Computed values

The reaction Hf(NEtMe)4 → Hf(NEtMe)3* + NEtMe* (Hf(NEtMe)4 = tetrakis(ethylmethylamido)hafnium) at a full inhibitor layer of acetylacetone (enol) (bound by Hacac → C5H7O2* + ½ H2; 2.7 per nm²), less one molecule per cell, on clean Cu(111) (cell footprint 1.48 nm²) was studied in r2SCAN+rVV10 (remark: an unconfirmed saddle; the inhibitors move aside, over an unknown barrier), where its Bader partial charge on the reacting Cu atom in the transition-state structure equals 0.18 e, its Bader partial charge on the reacting Hf atom in the transition-state structure equals 2.27 e and its Bader partial charge on the reacting N atom in the transition-state structure equals -1.14 e.